DFT results

scandium vanadate (#63), chlorine replacing oxygen, 8f site at (0, 0.24, 0.04), most favorable growth conditions for the defect
functional: r2SCAN with HSE06 band edges
remark: further charges may be stable
E_form (EF at midgap): 0.52 eV

RhPd6Pt (P4/mmm)
functional: r2SCAN+SOC
Rh orbital magnetic moment (spin quantization axis along c): 0.123 μB
Pt orbital magnetic moment (spin quantization axis along c): 0.126 μB
local orbital moment on Rh for spin quantisation along the a axis: 0.111 μB
local orbital moment on Pt for spin quantisation along the a axis: 0.127 μB

Sm9Sb5O5 (#85)
functional: DFT-r2SCAN
formation enthalpy: -2.42 eV per atom

Mn3S4 (#2)
functional: DFT-r2SCAN
Curie-Weiss temperature θCW: -493 K

a-Sc0.8Si0.2O1.6/Ge gate stack
functional: DFT-r2SCAN
remark: a learned potential made the glass; this method failed its lab check
dielectric layer mass density: 3.435 g cm⁻³
gate dielectric optical permittivity ε_opt: 3.733

TaAu3Po4 (#215), 197Au Mössbauer resonance
functional: r2SCAN+rVV10
Au quadrupole splitting: -1.34 mm/s
zz component of the Au electric-field-gradient tensor in its principal axis system: -12.7 ×10²¹ V/m²
asymmetry parameter η of the Au EFG tensor: 0.00

Fe2IrSi (#99), 193Ir Mössbauer resonance
functional: DFT-r2SCAN
Ir quadrupole splitting: -1.20 mm/s
zz component of the Ir electric-field-gradient tensor in its principal axis system: -7.79 ×10²¹ V/m²
asymmetry parameter η of the Ir EFG tensor: 0.00

Ag3ZrF8 (#221)
functional: DFT-r2SCAN
quadratic spin-wave dispersion coefficient: 431 meV Å²
Aex: 1.1 pJ/m

SiC (F-43m), N migration by the vacancy mechanism, 3C, on Si's site, paired with a vacancy of Si, charge -1, unpaired electrons: 2
functional: DFT-r2SCAN
Em (3D): 6.10 eV
maximum E_saddle among steps that move the dopant: 6.10 eV

SrAuF6 (#12)
functional: DFT-r2SCAN
Au quadrupolar coupling constant CQ (absolute value): 280 MHz
position of the highest-frequency peak in the gold NQR spectrum: 144 MHz

TbRe2 (P63/mmc)
functional: DFT-r2SCAN
position of the lowest plasmon resonance: 16.78 eV

Zr3NiIrAuAl3 (#174), 193Ir Mössbauer resonance
functional: DFT-r2SCAN
Ir quadrupole splitting: 6.77 mm/s
zz component of the Ir electric-field-gradient tensor in its principal axis system: 43.9 ×10²¹ V/m²
asymmetry parameter η of the Ir EFG tensor: 0.00

Sr8PtAgAu2 (#10), 197Au Mössbauer resonance
functional: DFT-r2SCAN
Au quadrupole splitting: -0.30 mm/s
zz component of the Au electric-field-gradient tensor in its principal axis system: -2.80 ×10²¹ V/m²
asymmetry parameter η of the Au EFG tensor: 0.28

ZnGeAsP (#160)
functional: HSE06+SOC
intrinsic carrier concentration at 300 K: 2e+18 per cm³

iron oxyfluoride (#31)
functional: r2SCAN+SOC
local orbital moment on Fe for spin quantisation along the a axis: 0.015 μB
local orbital moment on O for spin quantisation along the a axis: -0.002 μB
orbital moment μL of Fe for b-axis magnetisation: 0.016 μB
orbital moment μL of O for b-axis magnetisation: 0.002 μB

amorphous Sb17Ga7Se76
functional: r2SCAN with HSE06's shift
calculated band gap energy by the Tauc method: 1.473 eV
RI at 1550 nm: 2.894

Rb3Ce3CdS8 (#166)
functional: r2SCAN+rVV10
mean Bader effective charge QB of Rb: 0.82 e
mean Bader effective charge QB of Ce: 1.97 e
mean Bader effective charge QB of Cd: 1.01 e
mean Bader effective charge QB of S: -1.17 e

MgVO(PO4) (P-1)
functional: r2SCAN+SOC
magneto-crystalline anisotropy energy density K_MCA: 0.096 MJ/m³
E_MAE: 0.053 meV per magnetic atom
anisotropy field: 0.92 T
hardness parameter κ: 1.33
theoretical maximum energy product: 14 kJ/m³

Y3ScO6 (#148), scandium interstitial
functional: r2SCAN with HSE06 band edges
transition level ε(+2/+3) measured from the VBM: 3.82 eV
transition level ε(+2/+3) measured down from the CBM: 2.40 eV

KLi6IrO6 (R-3m), 193Ir Mössbauer spectrum
functional: DFT-r2SCAN
Ir quadrupole splitting: 4.46 mm/s
zz component of the Ir electric-field-gradient tensor in its principal axis system: 28.9 ×10²¹ V/m²
asymmetry parameter η of the Ir EFG tensor: 0.02

Y5Al2Bi (#140)
functional: DFT-r2SCAN
number of electrons outside the atoms per formula unit: 0.12

LiTlNd2Mo4O16 (#15), hydrogen interstitial defect
functional: DFT-HSE06
remark: 4f levels left out
acceptor ionization energy (-1/0): 3.41 eV
transition level ε(-1/0) measured down from the CBM: 0.40 eV

P-4m2 Ga2AsP(112) [zincblende (110)] on Fm-3m PbSe(110)
functional: r2SCAN+rVV10 with HSE06 band edges
remark: this method missed its lab check
Ev(Ga2AsP) - Ev(PbSe): -0.08 eV
Ec(Ga2AsP) - Ec(PbSe): 1.52 eV

monoclinic titanium monoxide
functional: r2SCAN+U
energy above hull (E_hull): 19 meV/atom
ρ: 4.77 g cm⁻³
expt.: density 4.93 g/cm³ (α, monoclinic, theoretical density)

lithium hexatitanate (#12), oxygen interstitial, growth conditions giving the lowest defect formation energy
functional: r2SCAN with HSE06 band edges
formation energy at the VBM for charge state +1: 0.25 eV

C14H10N2O4PtS4 (P-1)
functional: r2SCAN+rVV10 shifted to the HSE06 gap
calculated optical absorption onset relative to Eg: 0.07 eV
α_direct at λ = 589 nm: 5.6 per μm

GeAs4Se7 (P-3m1), electrons
functional: HSE06+SOC
max. power factor/τ (T = 300 K): 19 ×10¹⁰ W/(m K² s)
max. power factor/τ (T = 600 K): 42 ×10¹⁰ W/(m K² s)
max. power factor/τ (T = 900 K): 60 ×10¹⁰ W/(m K² s)

MnSbS2Br (#12)
functional: DFT-r2SCAN
Curie-Weiss temperature θCW: -119 K

MnC4H4O4·4H2O (P-1)
functional: r2SCAN+SOC
magneto-crystalline anisotropy energy density K_MCA: 0.0088 MJ/m³
E_MAE: 0.011 meV per magnetic atom

Mn2CoSi (#139)
functional: r2SCAN+SOC
magneto-crystalline anisotropy energy density K_MCA: 0.28 MJ/m³
E_MAE: 0.026 meV per magnetic atom
anisotropy field: 0.91 T
hardness parameter κ: 0.77
theoretical maximum energy product: 116 kJ/m³

monolayer Bi2Te3 in contact with W(100)
functional: r2SCAN+rVV10 with HSE06 band edges
remark: the sheet didn't stay whole; this method failed a lab check: a barrier's change between two contacts, against spectra
Ec − EF at the interface: -0.859 eV
EF − Ev at the interface: 1.297 eV

LaYIr2Ga2 (P-3m1)
functional: DFT-r2SCAN
zz component of the Ir electric-field-gradient tensor in its principal axis system: 33.8 ×10²¹ V/m²
asymmetry parameter η of the Ir EFG tensor: 0.00
Ir quadrupolar coupling constant CQ (absolute value): 668 MHz
position of the highest-frequency peak in the iridium NQR spectrum: 334 MHz